We ran LDA on KLaZr2O6 (Imm2) (remark: doubtful: it includes the strain energy of another functional's geometry) and found that its formation energy is -3.54 eV atom⁻¹.

When NiAs-type NiBi is calculated with AM05, the lowest zone-center optical phonon frequency (negative if imaginary) is 95.43 cm-1.